{"formula": "Sc3InS", "sg": "R-3m, rhombohedral", "case": "Bi_In center, site fraction 1/7", "xc": "vdW-DF3-opt1", "D(E) averaged from about 0.4 eV below to about 0.4 eV above EF [states/eV per atom]": 0.790}
{"formula": "ordered Cd0.4Zn0.6S0.8Se0.2 (100) surface", "sg": "Imm2, orthorhombic", "case": "d_slab = 5.9 Å", "xc": "r2SCAN", "surface energy σ [J/m²]": 0.5}
{"formula": "Ta4W4Mo3 (110) surface", "sg": "C2/m, monoclinic", "case": "d_slab = 8.9 Å", "xc": "PBEsol", "work function [eV]": 4.6}
{"formula": "Ir4Sb3AsS4", "sg": "R3", "xc": "r2SCAN", "harmonic average of the effective mass of holes over crystal directions [mₑ]": 0.485, "formation energy referenced to the P213 phases of IrSbS and IrAsS [meV atom⁻¹]": 23.93}
{"formula": "Sc5Bi4Se", "sg": "I4/mmm, tetragonal", "xc": "vdW-DF2", "D(E) averaged from about 0.2 eV below to about 0.2 eV above EF [states/eV per atom]": 0.334}
{"formula": "Fe2CoNi3 (10-10) surface", "sg": "P-3m1, trigonal", "case": "d_slab = 6.4 Å", "xc": "PBEsol", "nearest-neighbor distance averaged over all atoms [Å]": 2.396, "distance between the top and bottom atomic planes of the slab [Å]": 5.526, "minimum interatomic distance [Å]": 2.374}
{"formula": "BaSrCdAs2 (100) surface", "sg": "Cmc2_1, orthorhombic", "case": "d_slab = 6.7 Å", "xc": "r2SCAN+D3(BJ)-ATM", "surface energy σ [J/m²]": 1.0}
{"formula": "Ta2InSe2S2 (100) surface", "sg": "Imm2, orthorhombic", "case": "d_slab = 5.1 Å", "xc": "LDA", "remark": "doubtful: it includes the strain energy of another functional's geometry", "surface energy σ [J/m²]": 1.1}
{"formula": "Hf3Zr9Mo3C13F2", "sg": "P1, triclinic", "case": "short dopant–dopant distance", "xc": "PBEsol", "remark": "doubtful: the cell, or its vacuum, may be too small for this result", "binding energy Eb of the defect pair (negative for attraction) [eV]": 1.334}
{"formula": "Sc5Rh4Sn (110) surface", "sg": "P4/mmm, tetragonal", "case": "d_slab = 8.9 Å", "xc": "PET-OMAD-S (machine-learned potential)", "surface energy σ [J/m²]": 1.4}
{"formula": "WPd2", "sg": "Immm, orthorhombic", "xc": "PBEsol", "remark": "without LO-TO splitting", "top zone-centre optical mode [cm^-1]": 228}
{"formula": "SrCo4O8", "sg": "R-3m, rhombohedral", "case": "neutral Co_i center, pure-element reservoirs, 26-atom supercell", "xc": "r2SCAN+rVV10", "remark": "doubtful: it includes the strain energy of another functional's geometry", "E_form [eV]": -0.5}
{"formula": "BaZn2Sb2", "case": "(100) film, film thickness ~13 Å, plane indexed on the ordered lattice, Cd replacing the outermost Zn atoms", "xc": "HSE06", "D(E) averaged from about 0.2 eV below to about 0.2 eV above EF [states/eV per atom]": 0.348}
{"formula": "YRuO3 (100) surface", "sg": "Pnma, orthorhombic", "case": "d_slab = 8.7 Å", "xc": "r2SCAN", "electron affinity χ [eV]": 4.2}
{"formula": "MoOCl3", "sg": "C2, monoclinic", "case": "neutral V_O center, supercell size: 30 atoms", "xc": "PBEsol+DMFT", "highest long-lived on-site d-electron moment in the paramagnetic (PM) phase [μB]": 2.164, "largest equal-time local magnetic moment of any d shell [μB]": 2.547}
{"formula": "ZnO", "lab value": "band gap = 3.35 eV (300 K)", "xc": "DSH", "computed maximum gap around the Fermi energy [eV]": 3.220, "computed energy gap between occupied and unoccupied states [eV]": 3.220}
{"formula": "Fe2Rh6B (111) surface", "sg": "Fm-3m, cubic", "case": "d_slab = 4.5 Å", "xc": "PBEsol", "D(E) averaged from about 0.2 eV below to about 0.2 eV above EF [states/eV per atom]": 1.204, "DOS spin polarization near EF [%]": -4.01, "maximum spin magnetic moment on a single atom [μB]": 3.242}
{"formula": "Sc5Ag4Al (110) surface", "sg": "P4/mmm, tetragonal", "case": "d_slab = 7.2 Å", "xc": "LDA", "D(E) averaged from about 0.2 eV below to about 0.2 eV above EF [states/eV per atom]": 1.185}
{"formula": "CoPdP (100) surface", "sg": "P4/nmm, tetragonal", "case": "d_slab = 8.9 Å", "xc": "HSE06", "remark": "doubtful: it includes the strain energy of another functional's geometry", "surface energy σ [J/m²]": 1.8}
{"formula": "CaMg2Pt9", "sg": "R-3m, rhombohedral", "xc": "PBEsol", "remark": "doubtful: it relaxed to a cell whose proportions differ from the given one's by over 8%", "D(E) averaged from about 0.4 eV below to about 0.4 eV above EF [states/eV per atom]": 0.623}
{"formula": "MgSn5 (10-10) surface", "sg": "P-62m, hexagonal", "case": "d_slab = 4.9 Å", "xc": "HSE06", "computed bandgap [eV]": 0.0}
{"formula": "HfZr2PtAuNiAl3", "sg": "Imm2", "xc": "r2SCAN+rVV10", "heat of formation [eV per atom]": -0.8}
{"formula": "Ir3RhAl4 (100) surface", "sg": "I4/mmm, tetragonal", "case": "d_slab = 10.6 Å", "xc": "r2SCAN", "surface energy σ [J/m²]": 2.0}
{"formula": "IrPt", "sg": "I41/amd", "case": "(001) surface, 3.9 Å film", "xc": "PET-MAD-S 1.6 (machine-learned potential)", "surface energy σ [J/m²]": 2.5}
{"formula": "Sc2Hf2N3 (110) surface", "sg": "C2/m, monoclinic", "case": "d_slab = 9.1 Å", "xc": "HSE06", "D(E) averaged from about 0.2 eV below to about 0.2 eV above EF [states/eV per atom]": 0.427}
{"formula": "V2W3N5", "sg": "Cm, monoclinic", "case": "neutral v_V center (site 1 of 2), pure-element reservoirs, 30-atom supercell", "xc": "HSE06", "remark": "doubtful: it includes the strain energy of another functional's geometry", "E_form [eV]": 0.3}
{"formula": "Ti13Ni2", "sg": "P-1, triclinic", "case": "Mo_Ti center (next to 3 Ni and 11 Ti), x_Mo = 7.69%", "xc": "HISS", "D(E) averaged from about 0.4 eV below to about 0.4 eV above EF [states/eV per atom]": 0.555}
{"formula": "La2Pd2Sn", "sg": "P4/mbm", "xc": "HSE06", "D(E) averaged from about 0.2 eV below to about 0.2 eV above EF [states/eV per atom]": 0.510}
{"formula": "TiPdPb", "sg": "F-43m, cubic", "case": "neutral V_Pb center, pure-element reservoirs, 24-atom supercell", "xc": "HSE06", "remark": "doubtful: it includes the strain energy of another functional's geometry", "E_form [eV]": 4.7}
{"formula": "Au5Cu (110) surface", "sg": "P4/mmm, tetragonal", "case": "d_slab = 8.1 Å", "xc": "HSE06", "remark": "doubtful: it includes the strain energy of another functional's geometry", "surface energy σ [J/m²]": 1.0}
{"formula": "IrSn2 (311) surface", "sg": "Fm-3m, cubic", "case": "d_slab = 3.8 Å", "xc": "WC", "remark": "doubtful: it includes the strain energy of another functional's geometry", "surface energy σ [J/m²]": 1.2}
{"formula": "Ti3Nb2C2N3", "sg": "I4/mmm, tetragonal", "case": "B_N center (next to 2 Nb and 4 Ti), site fraction 1/15", "xc": "HSE06", "D(E) averaged from about 0.4 eV below to about 0.4 eV above EF [states/eV per atom]": 0.305}